Computed values

Task: estimate the harmonic transition-state theory on RPBE//rev-vdW-DF2 result for the reaction Ru(C2H5)Cp(CO)* → Ru(C2H5)(Cp)* + CO* on Ru(10-11) (remark: a bond is so stretched that an adsorbate may be little more than its pieces; the barrier may be far too high, as the path may not begin at the reactant's lowest pose; the path may not begin at the reactant's pose).
Answer: log₁₀ of the forward rate constant k_f (s⁻¹) at 200 °C 5.9, log₁₀ of the forward rate constant k_f (s⁻¹) at 300 °C 7.1 and log₁₀ of the forward rate constant k_f (s⁻¹) at 400 °C 7.9

Task: estimate the harmonic transition-state theory on optB88-vdW//rev-vdW-DF2 result for the reaction CH3O* → CH3* + O* on Rh(111) (remark: the same calculation in rev-vdW-DF2 missed its lab check on barriers).
Answer: log₁₀ of the forward rate constant k_f (s⁻¹) at 200 °C -0.6, log₁₀ of the forward rate constant k_f (s⁻¹) at 300 °C 1.8, log₁₀ of the forward rate constant k_f (s⁻¹) at 400 °C 3.5 and log10 of the reverse reaction rate per site in s⁻¹ at unit coverages and 300 °C -0.6

Task: estimate the harmonic transition-state theory on optB88-vdW//rev-vdW-DF2 result for the dissociation step *CH3CH → *CH3 + *CH on the (110) facet of W (remark: the same calculation in rev-vdW-DF2 missed its lab check on barriers).
Answer: log₁₀ of the forward rate constant k_f (s⁻¹) at 200 °C 4.7, log₁₀ of the forward rate constant k_f (s⁻¹) at 300 °C 6.3, log₁₀ of the forward rate constant k_f (s⁻¹) at 400 °C 7.4 and log10 of the reverse reaction rate per site in s⁻¹ at unit coverages and 300 °C -3.2

Q: What does harmonic transition-state theory on r²SCAN+rVV10//rev-vdW-DF2 give for the reaction AlH3Cl* → AlH2Cl* + H* on Al-terminated Al3Ti(110) (remark: the same calculation in rev-vdW-DF2 missed its lab check on barriers; the saddle is mainly another motion than the bond's breaking)?
A: The log₁₀ of the forward rate constant k_f (s⁻¹) at 200 °C is 10.7, the log₁₀ of the forward rate constant k_f (s⁻¹) at 300 °C is 11.1, the log₁₀ of the forward rate constant k_f (s⁻¹) at 400 °C is 11.3 and the log10 of the reverse reaction rate per site in s⁻¹ at unit coverages and 300 °C is 10.3.

Task: estimate the harmonic transition-state theory on rev-vdW-DF2 result for the reaction CH3CC* + O* → CH2CC* + OH* on Co(0001) (remark: this method missed its lab check on barriers).
Answer: log10(k_f/s⁻¹) at 200 °C, per site at unit coverages -0.4, log10(k_f/s⁻¹) at 300 °C, per site at unit coverages 1.9, log10(k_f/s⁻¹) at 400 °C, per site at unit coverages 3.6 and log10 of the reverse reaction rate per site in s⁻¹ at unit coverages and 300 °C 6.5

Q: What does harmonic transition-state theory on r²SCAN+rVV10//rev-vdW-DF2 give for the step in which adsorbed CH2C(O)CHC(C)O and adsorbed O react to give adsorbed CH2C(O)CC(C)O and adsorbed OH on Mo(321) (remark: the same calculation in rev-vdW-DF2 missed its lab check on barriers)?
A: The log10(k_f/s⁻¹) at 200 °C, per site at unit coverages is -4.0, the log10(k_f/s⁻¹) at 300 °C, per site at unit coverages is -0.9, the log10(k_f/s⁻¹) at 400 °C, per site at unit coverages is 1.2 and the log10 of the reverse reaction rate per site in s⁻¹ at unit coverages and 300 °C is 5.0.

Q: What does harmonic transition-state theory on r²SCAN+rVV10//rev-vdW-DF2 give for the fragmentation of surface-bound Ru(cyclo[CCHCHCHCH]) into Ru and cyclo[CCHCHCHCH] adsorbates on aluminum-terminated RuAl(100) (remark: the same calculation in rev-vdW-DF2 missed its lab check on barriers; DFT didn't follow the whole path)?
A: The log₁₀ of the forward rate constant k_f (s⁻¹) at 200 °C is -3.4, the log₁₀ of the forward rate constant k_f (s⁻¹) at 300 °C is -0.4, the log₁₀ of the forward rate constant k_f (s⁻¹) at 400 °C is 1.6 and the log10 of the reverse reaction rate per site in s⁻¹ at unit coverages and 300 °C is 9.1.

Q: What does harmonic transition-state theory on optB88-vdW//rev-vdW-DF2 give for the reaction H2* → 2 H* on Al/Ni-terminated NiAl(110) precovered with 12.8 Al per nm² (0.94 nm² cell) (remark: the same calculation in rev-vdW-DF2 missed its lab check on clean surfaces' barriers)?
A: The log₁₀ of the forward rate constant k_f (s⁻¹) at 200 °C is 0.1, the log₁₀ of the forward rate constant k_f (s⁻¹) at 300 °C is 1.7, the log₁₀ of the forward rate constant k_f (s⁻¹) at 400 °C is 2.8, the log10 of the reverse reaction rate per site in s⁻¹ at unit coverages and 300 °C is 3.8 and the log10 of the reactive sticking coefficient at 300 °C is -9.7.

Q: What does harmonic transition-state theory on rev-vdW-DF2 give for the surface reaction CH3C(O)CHCCH2_ads → CH3C(CH)O_ads + CH2C_ads on NiSi2(111), Si termination (remark: this method missed its lab check on barriers)?
A: The log₁₀ of the forward rate constant k_f (s⁻¹) at 200 °C is -1.6, the log₁₀ of the forward rate constant k_f (s⁻¹) at 300 °C is 1.0, the log₁₀ of the forward rate constant k_f (s⁻¹) at 400 °C is 2.8, the log10 of the reverse reaction rate per site in s⁻¹ at unit coverages and 300 °C is 6.1 and the log10 of the reactive sticking coefficient at 300 °C is 0.0.

Q: What does harmonic transition-state theory on optB88-vdW//rev-vdW-DF2 give for the reaction cyclo[CH2CH2CH2CH2CHCH]* → cyclo[CH2CH2CH2CHCHCH]* + H* on Si-terminated C54-TiSi2(111) (remark: the same calculation in rev-vdW-DF2 missed its lab check on barriers)?
A: The log₁₀ of the forward rate constant k_f (s⁻¹) at 200 °C is 4.3, the log₁₀ of the forward rate constant k_f (s⁻¹) at 300 °C is 6.0, the log₁₀ of the forward rate constant k_f (s⁻¹) at 400 °C is 7.2, the log10 of the reverse reaction rate per site in s⁻¹ at unit coverages and 300 °C is 7.7 and the log10 of the reactive sticking coefficient at 300 °C is -4.9.

Q: What does harmonic transition-state theory on rev-vdW-DF2 give for the reaction CH2NH2* → CHNH2* + H* on Ir(111) (remark: this method missed its lab check on barriers)?
A: The log₁₀ of the forward rate constant k_f (s⁻¹) at 200 °C is 8.6, the log₁₀ of the forward rate constant k_f (s⁻¹) at 300 °C is 9.3, the log₁₀ of the forward rate constant k_f (s⁻¹) at 400 °C is 9.8 and the log10 of the reverse reaction rate per site in s⁻¹ at unit coverages and 300 °C is 7.1.

Task: estimate the harmonic transition-state theory on RPBE//rev-vdW-DF2 result for the reaction Cu(P(CH3)3)(Cp)* → Cu(cyclo[CCHCHCHCH])(P(CH3)3)* + H* on Al-terminated θ-CuAl2(001).
Answer: log₁₀ of the forward rate constant k_f (s⁻¹) at 200 °C 4.3, log₁₀ of the forward rate constant k_f (s⁻¹) at 300 °C 5.8, log₁₀ of the forward rate constant k_f (s⁻¹) at 400 °C 6.9, log10 of the reverse reaction rate per site in s⁻¹ at unit coverages and 300 °C 4.5 and log10 of the reactive sticking coefficient at 300 °C -8.5